DFT results

| Formula | Space group | Theory | Result |
|---|---|---|---|
| NbS | P-6m2 | phonons alone in PBEsol, at 300 K | electron mean free path λ (300 K) 5.2 nm |
| KIF6 | R-3 | the Bethe-Salpeter equation (on r2SCAN's bands) | BSE binding energy of the lowest singlet exciton 2.230 eV; energy of the first bright exciton relative to the lowest singlet exciton 0.000 meV; total oscillator strength density of the lowest-lying bright exciton 2.45 per nm³; lowest bright exciton oscillator strength for optimally polarised light 3.7 per nm³; energy of the lowest singlet exciton relative to the lowest triplet 1692.5 meV |